Simulation summary

formula & symmetry & system & method & remark & result \\
\hline
Co2PdSi2 & P4/mbm & - & r²SCAN & - & D(E) averaged from about 0.2 eV below to about 0.2 eV above E$_{F}$ 0.516 states/eV per atom \\
orthorhombic MnAsSiO & Pmma & - & r²SCAN & not the ground state; doubtful: it relaxed to a cell whose proportions differ from the given one's by over 8% & D(E) averaged from about 0.2 eV below to about 0.2 eV above E$_{F}$ 0.252 states/eV per atom; spin polarisation near the Fermi level 10.42 %; maximum local spin moment 4.176 μB \\
orthorhombic Cr$_{2}$U & Imma & - & HSE & - & D(E) averaged from about 0.2 eV below to about 0.2 eV above E$_{F}$ 0.996 states/eV per atom \\
tetragonal Zn$_{2}$Ir$_{2}$La & I4/mmm & [100], [001] shear strain component = +1.8% & HSE & - & D(E) averaged from about 0.2 eV below to about 0.2 eV above E$_{F}$ 0.311 states/eV per atom; E(ε) − E(0) 0.425 meV atom⁻¹; shearing stress (τ) 0.387 GPa \\
cubic TaSb & P2$_{1}$3 & - & r²SCAN & - & D(E) averaged from about 0.2 eV below to about 0.2 eV above E$_{F}$ 0.682 states/eV per atom; Voigt–Reuss–Hill shear modulus 67.20 GPa; VRH Young's modulus 176.1 GPa; c$_{11}$ 249.6 GPa; c$_{12}$ 107.3 GPa; c$_{44}$ 64.68 GPa \\
hexagonal Co$_{7}$Ti & P$\bar{6}$m2 & +1.5% equibiaxial strain in (0001), other strain components zero & r²SCAN & doubtful & D(E) averaged from about 0.2 eV below to about 0.2 eV above E$_{F}$ 0.927 states/eV per atom; spin polarisation near the Fermi level -71.58 %; maximum local spin moment 1.871 μB; E(ε) − E(0) 6.869 meV atom⁻¹; mean biaxial stress (tension positive) 6.785 GPa \\
tetragonal NiPdCo$_{2}$Fe$_{4}$ & P4mm & - & GGA-PBEsol & - & D(E) averaged from about 0.2 eV below to about 0.2 eV above E$_{F}$ 0.950 states/eV per atom; spin polarisation near the Fermi level -68.32 %; maximum local spin moment 2.826 μB \\
orthorhombic Fe$_{3}$NiO$_{6}$ & Cmmm & -1.5% uniaxial strain parallel to [001] & HSE & - & D(E) averaged from about 0.2 eV below to about 0.2 eV above E$_{F}$ 0.091 states/eV per atom; spin polarisation near the Fermi level -59.76 %; maximum local spin moment 4.105 μB; E(ε) − E(0) 2.264 meV atom⁻¹; σ (uniaxial, tension positive) -4.612 GPa \\
tetragonal barium titanium selenide & P4mm & - & GGA-PBEsol & - & D(E) averaged from about 0.2 eV below to about 0.2 eV above E$_{F}$ 0.285 states/eV per atom \\
tetragonal Pd$_{5}$YMgAsP & P4mm & - & rSCAN & - & D(E) averaged from about 0.2 eV below to about 0.2 eV above E$_{F}$ 0.235 states/eV per atom \\
tetragonal InLaCa$_{2}$Si & I4mm & biaxially strained by -0.5% in the (001) plane & GGA-PBEsol & - & D(E) averaged from about 0.2 eV below to about 0.2 eV above E$_{F}$ 1.009 states/eV per atom; E(ε) − E(0) 0.373 meV atom⁻¹; mean biaxial stress (tension positive) -0.395 GPa \\
tetragonal AgNi$_{3}$Al$_{4}$ & P$\bar{4}$m2 & +0.8% uniaxial strain parallel to [001] & HSE & - & D(E) averaged from about 0.2 eV below to about 0.2 eV above E$_{F}$ 0.228 states/eV per atom \\